Simulation summary

Calculations on the reaction Hf* + 4 F* + 3 SiI4(g) → Hf vacancy + HfFI3(g) + 3 SiFI3(g) at a top Hf atom (originally bonded to 6 F) on HfF4(100) surface (1.52 nm² cell) with rev-vdW-DF2//r2SCAN+rVV10 (remark: r2SCAN+rVV10 missed its lab check on which materials etch) yield an overall reaction energy per atom removed of 2.28 eV.
With RPBE//r2SCAN+rVV10, we obtain for the reaction Al* + 3 F* + NH3(g) → AlF3(NH3)(g) at the added Al atom (originally bonded to 5 F) on AlF3/α-AlF3(01-12) with one AlF3 unit added (1.92 nm² cell) (remark: not checked against measurements) an overall reaction energy per atom removed of 0.32 eV.
Calculations on the reaction Al* + 3 F* + 3 SiI4(g) → Al vacancy + AlI3(g) + 3 SiFI3(g) at a top Al atom (originally bonded to 2 O and 2 F) on amorphous Al2O3 with 7.2 F per nm² (1.11 nm² cell) with HSE06-D3(BJ)//r2SCAN+rVV10 (remark: r2SCAN+rVV10 missed its lab check on which materials etch; one patch of a glass that a learned potential made; the surface is metastable, as it has a lower form) yield an overall reaction energy per atom removed of 2.65 eV.
With r2SCAN+rVV10, we obtain for the reaction Hf* + 4 F* + HI(g) → Hf vacancy + HfF3I(g) + HF(g) at a top Hf atom (originally bonded to 6 F) on HfF4(100) surface (1.52 nm² cell) (remark: this method missed its lab check on which materials etch) an overall reaction energy per atom removed of 3.96 eV.
Calculations on the reaction Hf* + 4 Cl* + Hhfac(g) → Hf vacancy + HfCl3(hfac)(g) + HCl(g) at a top Hf atom (originally bonded to 4 O and 3 Cl) on chlorinated (-111)-oriented slab of monoclinic HfO2 with 9.2 × 10¹⁴ chlorine atoms per cm² (1.31 nm² cell) with rev-vdW-DF2//r2SCAN+rVV10 (remark: r2SCAN+rVV10 missed its lab check on which materials etch; includes the strain of a crowded layer; may include a rearrangement of the surface) yield an overall reaction energy per atom removed of 0.64 eV.
With r2SCAN+rVV10, we obtain for the reaction Zr* + 4 F* + 3 iPrOH(g) → Zr vacancy + ZrF(OiPr)3(g) + 3 HF(g) at a top Zr atom (originally bonded to 6 F) on (100)-oriented β-ZrF4 surface (1.54 nm² cell) (remark: this method missed its lab check on which materials etch) an overall reaction energy per atom removed of 4.71 eV.